Calculated properties

Compound	Space group	System	Functional	Remark	Mean distance from H to 3 Ti neighbours (for the defect's H, 78-site cell, one k-point) [Å]
rutile TiO2	P42/mnm	vacancy of O next to interstitial H, charge +1, C2v symmetry	HSE06 at r2SCAN's lattice	the perfect host has unstable modes in r2SCAN; the H fills the vacancy	2.115